DFT results

Calculations on Ta5W3 in Im-3m with RPA@r2SCAN yield a mixing energy relative to W and Ta in the Im-3m structure of -50.92 meV atom⁻¹.